DFT results

- PbSi₇C₈ in P3m1, no. 156, -1% uniaxial strain along [0001]: GGA-PBE (remark: doubtful: the gap is so narrow that the bands may be crossed or inverted) calculated E_gap 0.04 eV
- CoCs₂Se₂ in Ibam, no. 72, +1.6% biaxial strain in the (100) plane, other dimensions held: GGA-PBEsol (remark: not the ground state) maximum atom-resolved spin moment 2.135 μB, strain energy 2.652 meV atom⁻¹, avg. in-plane stress (+ = tension) 0.749 GPa
- Hf2TiS5Se, sheet, on the lattice of Hf2ZrS5Se: GGA-PBE electron affinity χ 5.54 eV
- SnAu₅ in R32, no. 155, -0.75% biaxial strain in the (0001) plane: GGA-PBE strain component in the direction normal to (0001) 0.888 %